Computed values

Formula; Symmetry; System; Method; Result
AlCuTl₂S₃; Cm, no. 8; -; r²SCAN+rVV10; "volumetric mass density 5.91 g/cm³; energy relative to competing phases 70 meV atom⁻¹; cohesive energy 3.80 eV/atom"
Ag2Cd3Cl8; R-3m; -; r²SCAN+rVV10; average volume per atom 25.2 Å3/atom
HfPd3; P63/mmc; -; r2SCAN meta-GGA; computed VBM–CBM gap 0.00 eV
CuLuSrSe₃; Cmcm, no. 63; H interstitial defect (Hᵢ); the study of a defect (r²SCAN+rVV10, against HSE06's band edges); "E_form (mid-gap Fermi level, growth conditions favoring the defect) 2.05 eV; E_f(H_i⁺, EF = E_VBM) 1.10 eV"
AlTh; Cmcm, no. 63; -; DFT (PBE); magnetic moment per atom 0.00 μB/atom
ZrNi; Pm-3m; (110) surface, no spin; r2SCAN meta-GGA; workfunction 3.67 eV
ScMgNaBr₆; C2, no. 5; -; r²SCAN+rVV10; computed Eg (direct) 3.56 eV
Sc3Ir; Pm-3m; -; DFT (PBE); magnetic moment per atom 0.00 μB/atom